Computed values

| Formula | Space group | Case | Method | Result | measured |
|---|---|---|---|---|---|
| BeTe (beryllium telluride) | F-43m | [110], [001] shear strain component = +4.5% | r²SCAN | computed direct band gap 3.533 eV | unstrained BeTe (F-43m): smallest direct gap 4.1 eV (298 K) |
| LiLa2CuO2S2 | P-4m2 | - | SevenNet-l3i5 (machine-learned potential) | formation energy -2.29 eV atom⁻¹ | - |
| titanite-type CaGe2O5 | C2/c | external pressure of 8 GPa | r²SCAN | a-axis lattice constant 6.388 Å; b 8.703 Å; cell length c 6.753 Å; mass density 5.068 g/cm3; mean NN distance 1.823 Å; min. Ca–1NN distance 2.273 Å | CaGe2O5 (phase not stated) at ambient pressure: density 4.86 g/cm³ |
| C8H10N14O4 | P-1 | (001)-plane biaxial strain: +1% | PBEsol0 | computed band gap 3.86 eV | - |